Simulation summary

Calculations on InBrCl₂ [#2] with r2SCAN+rVV10 shifted to the HSE06 gap yield a refractive index at 589 nm for light polarized at 45° to a of 1.90, a refractive index at 589 nm in a direction 45° from the b axis of 1.95 and a principal refractive index at 589 nm (axis inclined 49° to c) of 1.96.
Calculations on Na₃Ca₃OsO₈ [#166] with r2SCAN shifted to the HSE06 gap yield a refractive index at 589 nm (E ⊥ c) of 2.32 and an index of refraction for c-polarized light (589 nm) of 2.21.
With r2SCAN+rVV10 shifted to the HSE06 gap, we obtain for CaSnI₄ [#10] an index of refraction for 589 nm light polarized perpendicular to the bc-plane of 2.39, a RI at 589 nm (along b) of 2.47 and an index of refraction for c-polarized light (589 nm) of 2.48.
With r2SCAN shifted to the HSE06 gap, we obtain for PbPdSi(P₂O₇)₂ [#11] a principal refractive index at 589 nm (axis inclined 11° to c) of 1.72, a RI at 589 nm (along b) of 1.81 and a refractive index at 589 nm for light polarized at 23° to a of 1.81.
Calculations on C2H6ClCuN7 [P21/c] with r2SCAN+rVV10 shifted to the HSE06 gap yield a refractive index at 589 nm for light polarized at 7° to a of 1.70, a RI at 589 nm (along b) of 1.74 and a refractive index at 589 nm nearly normal to the ab plane of 2.28.
With r2SCAN shifted to the HSE06 gap, we obtain for Rb2RhF6 [P-3m1] a refractive index at 589 nm (E ⊥ c) of 1.69 and an index of refraction for c-polarized light (589 nm) of 1.62.
With r2SCAN shifted to the HSE06 gap, we obtain for Ba4YCuW2O12 [P4/mmm] a refractive index at 589 nm (E ⊥ c) of 2.32 and an index of refraction for c-polarized light (589 nm) of 2.33.
With r2SCAN+rVV10 shifted to the HSE06 gap, we obtain for CsNaTlBr₃ [#11] a refractive index at 589 nm for light polarized at 9° to a of 1.89, a refractive index at 589 nm nearly normal to the ab plane of 1.94 and a RI at 589 nm (along b) of 1.98.
With r2SCAN+rVV10 shifted to the HSE06 gap, we obtain for C12H10AgN3O5 [C2] a principal refractive index at 589 nm (axis inclined 24° to c) of 1.61, a refractive index at 589 nm for light polarized at 25° to a of 1.93 and a RI at 589 nm (along b) of 1.98.
Calculations on MgTiF6 [R-3] with r2SCAN shifted to the HSE06 gap yield a refractive index at 589 nm (E ⊥ c) of 1.51 and an index of refraction for c-polarized light (589 nm) of 1.52.
With r2SCAN+rVV10 shifted to the HSE06 gap, we obtain for C₁₃H₂₂O₄ [#2] a refractive index at 589 nm in a direction 25° from the b axis of 1.57, a refractive index at 589 nm for light polarized at 36° to a of 1.58 and a principal refractive index at 589 nm (axis inclined 36° to c) of 1.59.
With r2SCAN shifted to the HSE06 gap, we obtain for Ba2Cu2ThS5 [C2/m] a refractive index at 589 nm for light polarized at 13° to a of 2.57, a RI at 589 nm (along b) of 2.74 and a principal refractive index at 589 nm (axis inclined 12° to c) of 2.74.
Calculations on AgCoPO4 [P-1] with r2SCAN+U shifted to the HSE06 gap yield a principal refractive index at 589 nm (axis inclined 31° to c) of 1.85, a refractive index at 589 nm in a direction 47° from the b axis of 1.87 and a refractive index at 589 nm for light polarized at 7° to a of 1.89.
With r2SCAN+rVV10 shifted to the HSE06 gap, we obtain for C₃H₄CuN₃S [#14] a refractive index at 589 nm for light polarized at 45° to a of 1.90, a RI at 589 nm (along b) of 2.08 and a principal refractive index at 589 nm (axis inclined 21° to c) of 2.15.
Calculations on NaZnUN₃ [#11] with r2SCAN shifted to the HSE06 gap yield a refractive index at 589 nm for light polarized at 29° to a of 2.33, a principal refractive index at 589 nm (axis inclined 40° to c) of 3.01 and a RI at 589 nm (along b) of 3.04.
Calculations on UBr₃F [#12] with r2SCAN+rVV10 shifted to the HSE06 gap yield a principal refractive index at 589 nm (axis inclined 28° to c) of 1.90, a refractive index at 589 nm for light polarized at 14° to a of 1.96 and a RI at 589 nm (along b) of 2.03.
With r2SCAN+rVV10 shifted to the HSE06 gap, we obtain for CaSn(H2PO2)6 [R-3] a refractive index at 589 nm (E ⊥ c) of 1.61 and an index of refraction for c-polarized light (589 nm) of 1.65.
Calculations on C2H3CdCl2N3S [P21/c] with r2SCAN+rVV10 shifted to the HSE06 gap yield a refractive index at 589 nm for light polarized at 16° to a of 1.72, a principal refractive index at 589 nm (axis inclined 42° to c) of 1.93 and a RI at 589 nm (along b) of 1.96.
With r2SCAN+rVV10 shifted to the HSE06 gap, we obtain for SrCaMgAs₂ [#36] an index of refraction for a-polarized light (589 nm) of 3.23, a RI at 589 nm (along b) of 3.23 and an index of refraction for c-polarized light (589 nm) of 3.22.
Calculations on ZnSnF₆ [#163] with r2SCAN shifted to the HSE06 gap yield a refractive index at 589 nm (E ⊥ c) of 1.48 and an index of refraction for c-polarized light (589 nm) of 1.49.
Calculations on SnS₂ [#166] with r2SCAN+rVV10 shifted to the HSE06 gap yield a refractive index at 589 nm (E ⊥ c) of 2.85 and an index of refraction for c-polarized light (589 nm) of 2.73. Experiment gives SnS2 (P-3m1) a refractive index of 2.85 (in the basal plane) and a refractive index of 2.16 (along c).
With r2SCAN shifted to the HSE06 gap, we obtain for Na₂Ga₂GeS₆ [#43] an index of refraction for a-polarized light (589 nm) of 2.21, a RI at 589 nm (along b) of 2.20 and an index of refraction for c-polarized light (589 nm) of 2.19.
With r2SCAN+rVV10 shifted to the HSE06 gap, we obtain for TaOCl2 [C2/m] an index of refraction for 589 nm light polarized perpendicular to the bc-plane of 2.08, a RI at 589 nm (along b) of 2.37 and an index of refraction for c-polarized light (589 nm) of 2.65.
With r2SCAN shifted to the HSE06 gap, we obtain for Rb₂LiRhF₆ [#166] a refractive index at 589 nm (E ⊥ c) of 1.57 and an index of refraction for c-polarized light (589 nm) of 1.58.
With r2SCAN shifted to the HSE06 gap, we obtain for CsNaSnO3 [Cmcm] an index of refraction for a-polarized light (589 nm) of 1.80, a RI at 589 nm (along b) of 1.80 and an index of refraction for c-polarized light (589 nm) of 1.85.
With r2SCAN shifted to the HSE06 gap, we obtain for LiPtF₅ [#15] an index of refraction for 589 nm light polarized perpendicular to the bc-plane of 1.66, a RI at 589 nm (along b) of 1.67 and an index of refraction for c-polarized light (589 nm) of 1.83.
Calculations on Sm₃Si₂O₆Cl₅ [#12] with r2SCAN shifted to the HSE06 gap yield a refractive index at 589 nm for light polarized at 11° to a of 1.73, a principal refractive index at 589 nm (axis inclined 24° to c) of 1.74 and a RI at 589 nm (along b) of 1.79.
With r2SCAN+rVV10 shifted to the HSE06 gap, we obtain for K₂NiTiS₄ [#15] a RI at 589 nm (along b) of 2.16, a principal refractive index at 589 nm (axis inclined 13° to c) of 2.21 and a refractive index at 589 nm for light polarized at 10° to a of 2.55.
Calculations on K₂Fe₃(P₂O₇)₂·2H₂O [#14] with r2SCAN+U shifted to the HSE06 gap yield a RI at 589 nm (along b) of 1.62, a refractive index at 589 nm nearly normal to the ab plane of 1.63 and a refractive index at 589 nm for light polarized at 4° to a of 1.64.
Calculations on Be₄H₇Br [#31] with r2SCAN shifted to the HSE06 gap yield an index of refraction for a-polarized light (589 nm) of 1.79, a RI at 589 nm (along b) of 1.78 and an index of refraction for c-polarized light (589 nm) of 1.76.
With r2SCAN shifted to the HSE06 gap, we obtain for CaRuO₃ [#63] an index of refraction for a-polarized light (589 nm) of 2.62, a RI at 589 nm (along b) of 2.43 and an index of refraction for c-polarized light (589 nm) of 3.29.
With r2SCAN+rVV10 shifted to the HSE06 gap, we obtain for AlSb2Te2BrCl4 [C2/c] a refractive index at 589 nm for light polarized at 20° to a of 2.71, a principal refractive index at 589 nm (axis inclined 12° to c) of 3.15 and a RI at 589 nm (along b) of 3.75.